## orthorhombic SrGaO(BO3) [Pbam]
r2SCAN results
largest linear electro-optic coefficient: 0.00 pm/V
largest EO figure of merit n³r: 0.00 pm/V
maximum electro-optic figure of merit n³r/ε (ε along the field): 0.00 pm/V

## hexagonal InGaS3 [P61]
r2SCAN results
largest linear electro-optic coefficient: 1.36 pm/V
largest EO figure of merit n³r: 17.7 pm/V
maximum electro-optic figure of merit n³r/ε (ε along the field): 1.40 pm/V

## monoclinic SrMg2Ga2N4 [Cm]
r2SCAN results
largest linear electro-optic coefficient: 3.87 pm/V
largest EO figure of merit n³r: 49.1 pm/V
maximum electro-optic figure of merit n³r/ε (ε along the field): 3.32 pm/V

## Cu2InAlSe3S [P1]
r2SCAN results
largest linear electro-optic coefficient: 3.70 pm/V
largest EO figure of merit n³r: 85.4 pm/V
maximum electro-optic figure of merit n³r/ε (ε along the field): 8.01 pm/V

## Sc2P3N7 [P-421m]
r2SCAN results
largest linear electro-optic coefficient: 0.26 pm/V
largest EO figure of merit n³r: 3.27 pm/V
maximum electro-optic figure of merit n³r/ε (ε along the field): 0.25 pm/V

## tetragonal AgBSe2 [I-42d]
r2SCAN results
largest linear electro-optic coefficient: 2.85 pm/V
largest EO figure of merit n³r: 64.2 pm/V
maximum electro-optic figure of merit n³r/ε (ε along the field): 6.07 pm/V

## rhombohedral Li8TaNb7O24 [R3]
r2SCAN results
largest linear electro-optic coefficient: 26.8 pm/V
largest EO figure of merit n³r: 281 pm/V
maximum electro-optic figure of merit n³r/ε (ε along the field): 10.7 pm/V

## orthorhombic Mg2VN3 [Cmc21]
r2SCAN results
largest linear electro-optic coefficient: 3.80 pm/V
largest EO figure of merit n³r: 55.6 pm/V
maximum electro-optic figure of merit n³r/ε (ε along the field): 3.87 pm/V

## tetragonal HfZrON2 [I4mm]
r2SCAN results
largest linear electro-optic coefficient: 1.30 pm/V
largest EO figure of merit n³r: 13.6 pm/V
maximum electro-optic figure of merit n³r/ε (ε along the field): 0.92 pm/V

## Mg4B6O13 [I-43m]
r2SCAN results
largest linear electro-optic coefficient: 0.43 pm/V
largest EO figure of merit n³r: 1.93 pm/V
maximum electro-optic figure of merit n³r/ε (ε along the field): 0.29 pm/V
refractive index (RI): 1.648

## tetragonal spinel lithium zinc niobate
r2SCAN results
largest linear electro-optic coefficient: 0.46 pm/V
largest EO figure of merit n³r: 4.00 pm/V
maximum electro-optic figure of merit n³r/ε (ε along the field): 0.28 pm/V

## fresnoite-type barium titanium germanate [P4bm]
r2SCAN results
largest linear electro-optic coefficient: 6.05 pm/V
largest EO figure of merit n³r: 35.7 pm/V
maximum electro-optic figure of merit n³r/ε (ε along the field): 2.05 pm/V

## trigonal BaTaVO6 [P3]
r2SCAN results
largest linear electro-optic coefficient: 7.02 pm/V
largest EO figure of merit n³r: 63.2 pm/V
maximum electro-optic figure of merit n³r/ε (ε along the field): 3.53 pm/V

## AgGa5S8 [P-42m]
r2SCAN results
largest linear electro-optic coefficient: 2.60 pm/V
largest EO figure of merit n³r: 34.8 pm/V
maximum electro-optic figure of merit n³r/ε (ε along the field): 3.90 pm/V

## ZnInGaSeS3 [P1]
r2SCAN results
largest linear electro-optic coefficient: 3.99 pm/V
largest EO figure of merit n³r: 54.5 pm/V
maximum electro-optic figure of merit n³r/ε (ε along the field): 5.94 pm/V

## monoclinic Ba5Bi2O10 [Cc]
r2SCAN results
largest linear electro-optic coefficient: 4.62 pm/V
largest EO figure of merit n³r: 39.6 pm/V
maximum electro-optic figure of merit n³r/ε (ε along the field): 2.25 pm/V